ScAsS3 [Pnma]
functional: r2SCAN + spin-orbit coupling
valence spin splitting: 0.00 meV
valence spin splitting coefficient α: 0.00 eV Å
conduction spin splitting: 0.00 meV
conduction spin splitting coefficient α: 0.00 eV Å